DFT results

PBEsol predicts that FeSi-type RuSi (under an applied pressure of 6 GPa) (remark: without LO-TO splitting) has a highest-frequency Γ mode without LO–TO splitting of 462 1/cm.